DFT results

When rhombohedral CaRaSeTe [R3m] is calculated with PBEsol, the mean high-frequency relative permittivity is 6.242, the orientationally averaged refractive index in the long-wavelength limit is 2.498 and the refractive index difference n$_e$ − n$_o$ is 0.036.

When monoclinic Nb$_2$TiCN$_2$ [Cm] is calculated with PBEsol+DMFT, the long-time d-shell moment in the paramagnet (maximum over sites) is 0.162 Bohr magnetons, the highest instantaneous on-site magnetic moment of the d electrons is 1.627 Bohr magnetons and the mass enhancement m*/m is 1.145.

When hexagonal MoHfC$_2$ [P6$_3$/mmc] is calculated with r²SCAN, the cell volume per atom is 11.2 A^3/atom.

When CrGaNbVO8 [Cm] is calculated with PBEsol (remark: doubtful), the hole conductivity effective mass (directional harmonic mean) is 4.314 m₀.

We ran optB88-vdW on chalcopyrite copper gallium sulfide [I$\bar{4}$2d] and found that its formation energy from the elements is -0.72 eV atom⁻¹.

When trigonal ordered PtS$_{1.5}$Te$_{0.5}$ [P3m1] (+1.5% biaxial strain in the (0001) plane) is calculated with r²SCAN+D3(BJ), the cell volume per atom is 19.9 A^3/atom.

We ran PBEsol on rhombohedral ordered PbSe$_{0.8}$Te$_{0.2}$ [R$\bar{3}$m] (at 2 GPa) (remark: without LO-TO splitting) and found that its highest optical phonon frequency at Γ is 152 cm-1.

We ran PBEsol on AgHgAsO4 [#82] and found that its cell volume per atom is 16.8 A^3/atom.

We ran r²SCAN on tetragonal Ca$_2$SrBaO$_4$ [P4/mmm] (remark: doubtful: the cell and its end members may not have kept one structure) and found that its formation energy referenced to the Pm$\bar{3}$m phases of BaSr$_3$O$_4$ and BaCa$_3$O$_4$ is 16.72 meV/atom.

When rhombohedral AlBiO$_3$ [R3c] is calculated with HSE06, the computed smallest valence-to-conduction band gap at the same k-point is 4.217 eV.

We ran SevenNet-0 (machine-learned potential) on tetragonal PdTa [P4/nmm] and found that its min. optical phonon freq. at Γ (imag. as negative) is 85.83 cm-1.

We ran HSE06 on rhombohedral Rh (rhodium) [R$\bar{3}$m] and found that its computed band gap E$_g$ is 0.00 eV. As measured, Rh (phase not stated) has a band gap of 0 eV (a metal, no gap).

When rhombohedral La$_4$SrBa$_2$O$_9$ [R3] is calculated with AM05 (remark: doubtful: it includes the strain energy of another functional's geometry), the formation energy from the elements is -3.01 eV atom⁻¹.

When rhombohedral MgIn$_2$Se$_4$ (magnesium indium selenide) [R$\bar{3}$m] is calculated with M06-SX, the computed band gap E$_g$ is 1.63 eV.

We ran LDA on triclinic In$_3$AlP$_2$AsSb [P1] (+2% uniaxial strain along [010], other dimensions held) and found that its computed band gap E$_g$ is 0.20 eV.

When half-Heusler IrTaGe (+2.4% biaxial strain in the (110) plane, other dimensions held) is calculated with r²SCAN, the average nearest-neighbor distance is 2.622 Å, the minimum distance from Ta to its nearest neighbors is 2.621 Å and the maximum distance from Ta to its first-shell neighbors is 2.647 Å.

When AlPd2 [I4/mmm] is calculated with r²SCAN+SOC, the electronic density of states near the Fermi level (within about 0.2 eV) is 0.348 states/eV per atom and the mean Fermi speed is 7.409 10⁵ m/s.

When LuCoIrGe2 [I-4m2, tetragonal] ((001) plane strained biaxially by +0.75%) is calculated with r²SCAN (remark: without LO-TO splitting), the highest optical phonon frequency at Γ is 303 cm-1.

When cubic RuNbWV [F$\bar{4}$3m] (on the lattice of VWMoRu) is calculated with HSE06, the electronic density of states near the Fermi level (within about 0.2 eV) is 0.227 states/eV per atom.

We ran PET-MAD-S 1.6 (machine-learned potential) on orthorhombic Cu$_2$Rh$_4$WMo [Cmmm] and found that its incompressibility is 235 GPa.

We ran PBEsol on hexagonal Ti (titanium) [P6/mmm] (remark: doubtful: the average over energy may be far from the value at the Fermi level itself, and can even change the other way) and found that its electronic density of states near the Fermi level (within about 0.2 eV) is 0.992 states/eV per atom.

We ran PBEsol on trigonal RhCaO$_6$I [P312] and found that its shear modulus (VRH average) is 52.62 GPa, its Young's modulus (Voigt–Reuss–Hill average) is 135.7 GPa, its elastic stiffness c11 is 242.4 GPa, its elastic stiffness c12 is 116.2 GPa and its elastic stiffness c13 is 60.91 GPa.

When orthorhombic ZnGeAs$_2$ (zinc germanium arsenide) [Pna2$_1$] is calculated with revPBE0, the computed band gap E$_g$ is 1.78 eV. Measurements on ZnGeAs2 (chalcopyrite, I-42d) find a band gap of 1.15 eV (at Γ).

We ran PET-OMat-S (machine-learned potential) on orthorhombic Pd$_3$Nb$_3$Ti$_3$ZrHf$_2$ [Cmm2] and found that its cell volume per atom is 17.9 A^3/atom.